When Hf2Ta2C3N in Pmmm is calculated with HSE06 (remark: doubtful: it includes the strain energy of another functional's geometry), the formation energy from the elements is -1.09 eV per atom.